Computed values

When fluorite-type SrCl$_{2}$ is calculated with G0W0+BSE, the ground-state direct-exciton binding energy is 0.764 eV and the 589 nm refractive index with excitonic contributions included is 1.775. Experimentally, it has a refractive index of 1.65 (at 589 nm).
We ran MACE-MPA-0 (machine-learned potential) on Ni5InTe [P4/mmm] and found that its bulk modulus K is 139 GPa.
We ran HSE06+D3(BJ) on LaH2I [R-3m] (+1.5% shear strain between [11-20] and [1-100]) and found that its lowest optical-branch frequency at the BZ center (negative for an imaginary mode) is 38.89 cm⁻¹.
When Ba$_{2}$GaTaO$_{6}$ [P4/mmm] is calculated with r²SCAN, the cell volume per atom is 13 Å³/atom.